Computed values

compound	symmetry	case	theory	remark	result
Si–N bond cleavage in the silicon nitride cluster model Si(NHSiH3)2(NH2)-NH2 by HF with HCl in aqueous solution	-	3 further explicit waters, etchant at 1 mol/L, its parts already together, associative path	PBE0-D3(BJ)/SMD//B3LYP-D4	this method missed its lab check; ωB97M-V's Si-N barriers are far below those from measured etch rates	ΔG‡ at 25 °C (maximum rise in G from the reactants or any prior minimum) 56.7 kJ/mol; lg(k/s⁻¹) per bond from Eyring theory at 25 °C and c(preassociated etchant) = 1 mol/L 2.9
perovskite (BaTiO3)_8 cell with 1 H inserted interstitially and Al occupying 1 of the Ti positions	-	lowest arrangement found, stress-free, space group P1	GGA-PBEsol	not checked against measurements	calculated band gap Eg 1.99 eV
diamond cubic Si	Fd-3m	As on Si's site next to interstitial Si, net spin 1 μB at charge +2 and 0 μB at charge +1, in a metastable form at charge +1	r2SCAN meta-GGA	one charge is never the lowest (negative U); it has rearranged away from the named sites; the pair isn't bound at some charges; such energies were too low in their lab check	vertical emission energy for radiative capture of an electron by the defect in charge state +2 0.46 eV; Franck-Condon photoionization energy for hole release from charge +2 0.31 eV
clean α-Al2O3(0001) surface	-	ordered monolayer of the thiol C18H38S (R-SH → RS* + H*, R = octadecyl, H* on a surface anion)	BEEF-vdW on rev-vdW-DF2 geometries	this kind of calculation missed its lab check	grafting density σ with minimum energy per molecule (σ = 2.56, 3.41 or 5.11) 3.41 molecules/nm²
monoclinic ZrO2	-	iridium incorporated on the zirconium sublattice, charge +2, spin 3/2, about C1 symmetry, nucleus: O with 1 Ir at 1.87 Å and 2 Zr at 2.18 to 2.25 Å, 1.87 Å from the atom with the most spin	HSE06 hybrid DFT	-	¹⁷O hyperfine coupling (Axx + Ayy + Azz)/3 -8.45 MHz; axial component of the ¹⁷O hyperfine tensor, (A∥ − A_iso)/2 8.06 MHz; ¹⁷O NQCC -5.36 MHz; electric field gradient asymmetry parameter 0.17; N↑ − N↓ in the atom's Voronoi cell 0.272 electrons; s-orbital spin population in the atom's PAW sphere 0.005 electrons
SiH3CH3(ads) → SiH2CH3(ads) + H(ads) on hexagonal MoSi2(10-11) (Si termination)	-	-	harmonic transition-state theory on rev-vdW-DF2	this method missed its lab check on barriers	200 °C forward rate constant, log10(k/s⁻¹) 7.1; 300 °C forward rate constant, log10(k/s⁻¹) 7.9; 400 °C forward rate constant, log10(k/s⁻¹) 8.4; log10(k_rev/s⁻¹) at 300 °C, per site at unit coverages 0.5; log10 of the fraction of gas-phase collisions with the surface that lead to reaction at 300 °C -4.2
hexagonal La2O3	P-3m1, No. 164	germanium incorporated on the lanthanum sublattice, net spin 0 μB at charge -1 and 1 μB at charge -2	HISS	one charge is never the lowest (negative U); one vibration describes it poorly; from an extrapolated curve; such values missed their lab check	Huang–Rhys factor on the q = -2 potential energy surface, starting from the q = -1 structure 95
SiH2Cl2 adsorbate on bixbyite In2O3(111) bearing 10.1 F per nm² from fluorination	-	coverage 0.56 per nm², intact	ωB97M-V//r2SCAN+rVV10	not checked against measurements; one of several forms of this termination; at best metastable, as a reacted form is lower in r2SCAN+rVV10	adsorption energy E_ads (negative = exothermic) -0.80 eV
NbSi2	P6_222, No. 180	dissolved Mo, rich limits set by the pure elements or spontaneous vacancies, ignoring other compounds	PBEsol on r2SCAN geometries	not checked against measurements	activation energy for interstitial diffusion at equilibrium under Nb-rich conditions, referenced to the most stable site 5.19 eV; activation energy for interstitial diffusion at equilibrium under Si-rich conditions, referenced to the most stable site 7.16 eV
single interstitial K atom in a-HfAl2O5	-	Fermi level at mid-gap	DD-PBE0 on r2SCAN geometries	not checked against measurements; a learned potential made the glass	preferred charge state 1 e
monoclinic HfO2	-	nitrogen incorporated on the oxygen sublattice paired with magnesium incorporated on the hafnium sublattice, charge 0, spin 1/2, on the O site with 3 Hf at a mean 2.08 Å, about C1 symmetry, nucleus: Hf with 7 O at 2.05 to 2.25 Å, 3.02 Å from the atom with the most spin	PBEsol on HSE06 geometries	the isotropic part lacks core polarization	¹⁷⁷Hf Fermi contact hyperfine interaction 22.3 MHz; axial part (A∥ − A_iso)/2 of the ¹⁷⁷Hf hyperfine tensor 2.57 MHz
OH-terminated α-cristobalite SiO2(101) with 4.9 single Si-OH groups per nm²	-	band of the Si-O stretch of OH bonded to Si (mixed with the bend of OH bonded to Si; motion of the slab's own bonds; the lower in wavenumber of 2 such; 3 modes per cell) at the reacting site before the step O-HfCl3* + glycol → O-HfCl2(OCH2CH2OH)* + HCl (earlier: HfCl4 binds at O-H and loses Cl as HCl), 1.6 nm² cell	r2SCAN+rVV10	such values missed their lab check in r2SCAN+rVV10	harmonic frequency ω of the band's lowest-frequency mode 909 cm⁻¹; harmonic wavenumber of the highest mode in the band 930 cm⁻¹; ω_harm for an E-field along the surface normal 920 cm⁻¹; harmonic wavenumber for an electric field parallel to the surface 914 cm⁻¹